zinc-blende GaAs in F-43m, vanadium at the Ga position, charge -1, spin 3/2, about C3v symmetry, nucleus: V with 4 As at 2.50 to 2.51 Å, part of the defect and with the most spin by hybrid DFT (HSE06) (remark: transition-metal guests' couplings missed their lab check; the orbital term is left out, and may be large) → isotropic ⁵¹V hyperfine coupling a -54.5 MHz, axial ⁵¹V hyperfine coupling b (A∥ = a + 2b) 11.4 MHz
wurtzite ZnO in P63mc, vanadium (V, which isn't a vacancy) on Zn's site, charge +1, spin 1, about C3v symmetry, nucleus: V with 4 O at 1.91 to 1.92 Å, part of the defect and with the most spin by hybrid DFT (HSE06) (remark: transition-metal guests' couplings missed their lab check; the orbital term is left out, and may be large) → isotropic ⁵¹V hyperfine coupling a -114 MHz, axial ⁵¹V hyperfine coupling b (A∥ = a + 2b) 7.15 MHz
anatase (TiO2), vanadium at the Ti position, charge -1, spin 1, about C2v symmetry, nucleus: V with 6 O at 1.93 to 2.07 Å, part of the defect and with the most spin by r2SCAN on HSE06 geometries (remark: transition-metal guests' couplings missed their lab check; the orbital term is left out, and may be large) → isotropic ⁵¹V hyperfine coupling a -99.2 MHz, axial ⁵¹V hyperfine coupling b (A∥ = a + 2b) 46.1 MHz